Computed values

Task: estimate the WC result for BaHBrCl in Pm (remark: doubtful: it includes the strain energy of another functional's geometry).
Answer: ΔE_mix vs. P2/m BaHBr₂ and P2/m BaHCl₂ 11.94 meV/atom